transition-state theory with Eckart tunneling on PW6B95-D3(BJ)//ωB97X-D3(BJ) run on the gas-phase abstraction SiH(CH3)3 + OH → SiH(CH2)(CH3)2 + H2O finished: log₁₀ of the rate coefficient in cm³ molecule⁻¹ s⁻¹ at 100 °C in the high-pressure limit = -11.5, log₁₀ of the rate coefficient in cm³ molecule⁻¹ s⁻¹ at 200 °C in the high-pressure limit = -11.7, log₁₀ of the rate coefficient in cm³ molecule⁻¹ s⁻¹ at 300 °C in the high-pressure limit = -11.8, log₁₀ of the rate coefficient in cm³ molecule⁻¹ s⁻¹ at 400 °C in the high-pressure limit = -11.8
PBEsol + harmonic transition-state theory on rescaled r²SCAN geometries and vibrations run on Ni3Si (Pm-3m), O migration by the interstitial mechanism (remark: not checked against measurements) finished: log10 diffusivity (m²/s, T = 100 °C) = -15.2, log10 diffusivity (m²/s, T = 400 °C) = -11.2, log10 diffusivity (m²/s, T = 800 °C) = -9.4, activation energy for diffusion from the Arrhenius slope at 400 °C = 0.67 eV, base-10 logarithm of the Arrhenius prefactor for diffusion in m²/s at 400 °C = -6.2
r²SCAN+rVV10 run on TiO2 (anatase, 8 f.u.) with 2 of the Ti sites occupied by Dy and 1 of the O sites vacant, space group P1, fully optimized lattice, most stable atomic arrangement found (remark: not checked against measurements; the anatase cell is probably only metastable; the anatase cell is partly reconstructed; 4f levels left out) finished: fraction of O character at the top of the valence band = 0.90, fraction of Ti character at the top of the valence band = 0.06, normalized projection of the CBM onto Ti atoms = 0.94, normalized projection of the CBM onto O atoms = 0.05
B2GP-PLYP-D3(BJ)//ωB97X-D3(BJ) run on appearance of Cl⁺ from gaseous SnH2Cl2 under electron impact (co-products: SnH2Cl + 2 e⁻) (remark: not checked against measurements) finished: thermodynamic threshold energy at 0 K = 16.74 eV